Computed values

We ran PBE on PbSi (lead silicide) (I-4m2, #119) and found that its volume is 24.7 Å³ per atom. We ran LDA on Zr3VO8 (zirconium vanadium oxide) (Pm-3m, #221) and found that its density of states within about 0.4 eV of the Fermi level is 0.214 states/eV per atom, its spin polarisation near the Fermi level is 99.45 % and its largest spin moment on one atom is 1.025 μB.